TiPtS2Te2 (#156)
functional: r2SCAN+rVV10
formation energy per atom: -0.89 eV atom⁻¹